Calculated properties

[DFT-r2SCAN] Al4C2SSe in I-4, Sb substituting for Se, 1 in 8: energy of substitution = 3.85 eV
[AM05] Ta2Si in I4/mcm, No. 140, Lu_Ta defect, 1 of 16 replaced (remark: doubtful: it includes the strain energy of another functional's geometry): energy of substitution = 0.61 eV
[PET-MAD-S 1.6 (machine-learned potential)] K2AgCuTe2 in P-6m2, Ba substituting for K, 1 in 8: energy of substitution = -1.11 eV
[DFT (LDA)] Ba6IrPt2 in R-3, No. 148, Cu_Ir defect, 1 of 4 replaced (remark: doubtful: it includes the strain energy of another functional's geometry): energy of substitution = 0.30 eV
[DFT-PBEsol] NbNi2Al in P63/mmc, No. 194, Ga_Al defect, 1 of 8 replaced: energy of substitution = 0.22 eV
[DFT-HSE06] LiAgAl2Se4 in I-42m, Cd substituting for Ag, 1 in 5 (remark: doubtful: it includes the strain energy of another functional's geometry): energy of substitution = 1.16 eV
[DFT-HSE06] Mg2Zn4Se3Te3 in Cm, No. 8, I_Te defect (next to 4 Zn), 1 of 9 replaced (remark: doubtful): energy of substitution = 1.66 eV
[DFT-PBEsol] BaYZn2Ge2 in P63/mmc, No. 194, Al_Zn defect, 1 of 12 replaced: energy of substitution = 0.04 eV